We ran HSE06 ΔSCF on an N atom (bonded to 1 H at 1.03 Å and 3 Si at 1.91 to 1.95 Å; bonded to the added H; 0.8 Å into the 4H-SiC from the interface at the C face (000-1) of 4H-SiC) at interstitial H (charge +1; 0.2 Å into the amorphous SiO2 from the interface at the C face (000-1) of 4H-SiC) in a stack of SiO<sub>2</sub>/4H-SiC structure (polar faces) after nitridation (remark: atoms' shifts narrowly missed their lab check; one small model of the interface) and found that its N 1s core-electron binding energy (CEBE) from the 4H-SiC VBM, with one-line calibration to experiment is 399.08 eV.
When a surface N atom (bonded to 4 Ta, and to Zr of the adsorbate; 0.3 Å above the adsorbate-free surface's top heavy atom) beside intact adsorbed ZrCp(NMe2)3 on bare cubic TaN(100), distorted (coverage 0.65 per nm²) is calculated with PBEsol ΔSCF on r2SCAN+rVV10 geometries (remark: its lab check passed, but had no case like this; the thin slab distorts; the surface is metastable, as it has a lower form; the slab is probably too thin, so it may be 0.4 eV off), the binding energy of the N 1s photoemission line (zero at the Fermi level, calibrated using one measured line) is 397.97 eV and the N 1s BE shift from the substrate signal is -0.67 eV.
When an N atom (in N2O; bonded to N and O) of reacted N2O (turned into CH3N2O (with CH3 from the slab, on Si)) on CH<sub>3</sub>-terminated Si(111) (one CH<sub>3</sub> per surface Si atom) (coverage 0.87 per nm²) is calculated with HSE06 ΔSCF on r2SCAN+rVV10 geometries (remark: other products may be lower; less sure, as electrons probably drifted into a level that the hole pulls down), the N 1s core-level binding energy (CLBE, from the surface's pre-adsorption vacuum level, aligned to one measured peak) is 405.08 eV.
We ran PBEsol ΔSCF on r2SCAN+rVV10 geometries on a surface N atom (bonded to H and 3 Ti, and to Zr of the adsorbate; 0.1 Å above the adsorbate-free surface's top heavy atom; one of 2 alike) beside the adsorbed product of the step N-H* + ZrCl4 → N-ZrCl3* + HCl on TiN(111) with a full NH adlayer extending the nitrogen sublattice (coverage 1.08 per nm²) (remark: its lab check passed, but had no case like this; an idealized termination; the product may have lower forms) and found that its binding energy of the N 1s photoemission line (zero at the Fermi level, calibrated using one measured line) is 397.13 eV and its N 1s BE shift from the substrate signal is -0.30 eV.
When an N atom (in a molecule with no bond to the surface; bonded to C and Ta) of intact adsorbed Ta(NtBu)(NEt2)3 on β-Si3N4(0001) with 6.0 NH2 and 6.0 NH per nm² (coverage 0.67 per nm²) is calculated with r2SCAN ΔSCF on r2SCAN+rVV10 geometries (remark: its lab check passed, but had no case like this), the N 1s core-level binding energy (CLBE, from the surface's pre-adsorption vacuum level, aligned to one measured peak) is 400.87 eV, the N 1s BE shift from the substrate signal is 0.45 eV, the initial-state component of the N 1s binding energy shift with respect to the substrate line is 0.72 eV and the final-state component of the N 1s CLS (referenced to the substrate line) is -0.27 eV.
When an N atom (in C6H18N3Ti; bonded to 2 C and Ti, and to Pd of the surface; one of 2 alike) of the adsorbed product of the step Ti(NMe2)4 → Ti(NMe2)3* + NMe2* on bare (111)-oriented palladium surface (coverage 0.95 per nm²) is calculated with RPBE ΔSCF on r2SCAN+rVV10 geometries (remark: its lab check passed, but had no case like this; the product may have lower forms), the binding energy of the N 1s photoemission line (zero at the Fermi level, calibrated using one measured line) is 398.09 eV.
We ran r2SCAN ΔSCF on r2SCAN+rVV10 geometries on an N atom (in a molecule with no bond to the surface; bonded to 3 C) of intact adsorbed NEt3 on bare Cu(111) (coverage 1.14 per nm²) (remark: its lab check passed, but had no case like this; a charge-transfer final state, so the main line may lie higher) and found that its binding energy of the N 1s photoemission line (zero at the Fermi level, calibrated using one measured line) is 398.91 eV.
When an N atom (in C6H17HfN2S; bonded to 2 C and Hf; one of 2 alike) of the adsorbed product of the step O-Hf(NEtMe)3* + H2S → O-Hf(NEtMe)2(SH)* + HNEtMe (earlier: Hf(NEtMe)4 binds at O-H and loses NEtMe as HNEtMe) on SiO<sub>2</sub>(101) (α-cristobalite, single SiOH: 4.9 nm⁻²) (coverage 0.61 per nm²) is calculated with r2SCAN ΔSCF on r2SCAN+rVV10 geometries (remark: its lab check passed, but had no case like this; the product may have lower forms), the N 1s core-level binding energy (CLBE, from the surface's pre-adsorption vacuum level, aligned to one measured peak) is 402.76 eV.